When a sheet of YbOBr (space group No. 129) (1-layer slab) is calculated with vdW-DF2 (remark: 4f levels left out), the conduction band minimum below the vacuum level is 3.4 eV.
When V3Al (space group No. 123) is calculated with hybrid DFT (HSE06) (remark: doubtful: it includes the strain energy of another functional's geometry), the formation energy is -0.2 eV per atom.
We ran DFT (r2SCAN) on the (100) WRhPt surface (space group No. 107) (film thickness 4.1 Å) and found that its mean nearest-neighbour distance is 2.567 Å, its geometric slab thickness excluding atomic radii is 2.959 Å and its minimum distance between any two atoms is 2.411 Å.
We ran DFT (r2SCAN) on the (100) K2CuNbS4 surface (space group No. 70) (film thickness 4.1 Å) and found that its work function is 3.6 eV.
When the point defect In_Si (site 2 of 3) in La2TiIr3Si4 (space group No. 21) (1/12 substitution) is calculated with vdW-DF2, the substitutional energy is 1.3 eV.
When S (space group No. 145) is calculated with DD-r²SCANH, the calculated maximum gap around the Fermi energy is 3.481 eV and the calculated HOMO-LUMO energy gap ΔEHL is 3.481 eV. In the lab, S (Fddd) shows a band gap of 2.65 eV (direct).
We ran hybrid DFT (HSE06) on the (100) surface of CaRhPtGa2 (space group P4/nmm) (4.2 Å film) and found that its calculated VBM–CBM gap is 0.0 eV.
When B substituting for Si in high-pressure clinoenstatite (MgSiO3) (space group C2/c) (1 in 8) is calculated with SOGGA (remark: doubtful: it includes the strain energy of another functional's geometry), the substitutional energy is 3.7 eV.
We ran DFT (r2SCAN) on the (100) surface of LaNiRuGe2 (space group I-4m2) (8.1 Å film) (remark: doubtful: the cells may differ in a second way, such as a distortion that only some of them made, so their differences needn't come from the stated change) and found that its surface energy σ is 1.4 J/m^2.
We ran EAM (force field) on the (100) Ti5Cu surface (space group No. 65) (film thickness 4.0 Å) and found that its surface energy σ is 1.5 J/m^2.
When a (010) film of Ni2GaP (film thickness ~8 Å, plane indexed on the ordered lattice, As replacing the outermost P atoms) is calculated with HISS+SOC, the electronic density of states near the Fermi level (within about 0.2 eV) is 0.358 states/eV per atom.
We ran hybrid DFT (HSE06) on the point defect H_i^0 in SrY2Te4 (space group No. 10) (relative to the pure elements, supercell of 28 atoms) (remark: doubtful: it includes the strain energy of another functional's geometry) and found that its formation energy is 1.9 eV.
When the point defect Te_Mn^0 in a sheet of TaMnTe2 (supercell of 32 atoms) is calculated with HSEsol (remark: doubtful: the k-mesh, or the interpolation on it, may be too coarse), the M_tot per cell is 15.12 Bohr magnetons.
We ran MACE-MPA-0 (machine-learned potential) on CsLiSeO4 (space group No. 216) and found that its formation energy is -1.6 eV per atom.
When the (11-20) MgZn3Se3Te surface (space group No. 160) (film thickness 10.3 Å) is calculated with rMS-RPBEl, the ionization potential is 5.4 eV.
We ran DFT (r2SCAN) on Ga substituting for Al (5-fold site) in Ti2CoCu3Al2 (space group Pm) (1 in 8) and found that its electronic density of states near the Fermi level (within about 0.4 eV) is 0.637 states/eV per atom.
We ran MS-B86bl on the (100) CaPt2Ga2 surface (space group No. 139) (film thickness 6.1 Å) (remark: doubtful: it includes the strain energy of another functional's geometry) and found that its surface energy σ is 1.0 J/m^2.
When the point defect Ta_Np in NpAl2 (space group No. 227) (1/8 substitution) is calculated with DFT (r2SCAN), the electronic density of states near the Fermi level (within about 0.4 eV) is 0.813 states/eV per atom, the spin polarization P close to the Fermi level is 45.97 %, the M_tot per cell is 32.58 Bohr magnetons and the largest on-site spin moment is 4.068 Bohr magnetons.
When the (001) Sr2AlO4 surface (space group No. 139) (film thickness 12.4 Å) is calculated with HISS (remark: doubtful: it includes the strain energy of another functional's geometry), the surface energy σ is 0.6 J/m^2.
We ran DFT-LDA on the (10-10) Hf3RhCo2Al3 surface (space group No. 189) (film thickness 5.9 Å) (remark: doubtful) and found that its electronic density of states near the Fermi level (within about 0.2 eV) is 0.967 states/eV per atom.
We ran DFT (r2SCAN) on the point defect Hf_Ta in L12 TaCo3 (1/8 substitution) and found that its electronic density of states near the Fermi level (within about 0.4 eV) is 0.835 states/eV per atom.
When a neutral Cd interstitial in Cd2BiAsO6 (space group Cmc21) (40-atom cell) is calculated with r²SCAN+SOC, the calculated maximum gap around the Fermi energy is 1.474 eV and the calculated HOMO-LUMO energy gap ΔEHL is 0.899 eV.
We ran DFT (r2SCAN) on a (001) film of Mg4Y3Cu2 (thickness: approx. 8 Å, indexing: ordered cell) and found that its electronic density of states near the Fermi level (within about 0.2 eV) is 0.673 states/eV per atom.
We ran hybrid DFT (HSE06) on the (100) YAl3O6 surface (space group No. 15) (film thickness 9.6 Å) and found that its calculated VBM–CBM gap is 4.0 eV.
When a neutral Ga vacancy (site 1 of 3) in In3Ga3PAs5 (space group Pm) (24-atom cell) is calculated with vdW-DF2, the calculated HOMO-LUMO energy gap ΔEHL is 0.000 eV.
When the (11-20) NaLiO2 surface (space group No. 194) (film thickness 4.9 Å) is calculated with DFT (r2SCAN), the ionization potential is 3.8 eV.
We ran DFT (PBEsol) on the point defect Ru_i^0 in Ca2RuRh3Si4 (space group No. 115) (supercell of 30 atoms) and found that its electronic density of states near the Fermi level (within about 0.4 eV) is 0.391 states/eV per atom.
When the point defect V_Ir^0 in LaHf2Ir2 (space group No. 139) (relative to the pure elements, supercell of 25 atoms) is calculated with DFT (PBEsol), the formation energy is 3.9 eV.
When the (11-20) InMnVF6 surface (space group No. 149) (film thickness 5.5 Å) is calculated with r²SCAN+rVV10 (remark: doubtful: the cells may differ in a second way, such as a distortion that only some of them made, so their differences needn't come from the stated change), the calculated VBM–CBM gap is 1.8 eV.
We ran CAM-B3LYP on Rb4Mg4Bi3As (space group No. 107) and found that its calculated VBM–CBM gap is 3.3 eV.
We ran DFT-LDA on the (100) Y2Pd2Au surface (space group No. 127) (film thickness 14.8 Å) and found that its work function is 3.7 eV.
When Y2Nb3C4 (space group No. 12) is calculated with DFT (PBEsol), the volume is 14 A^3/atom.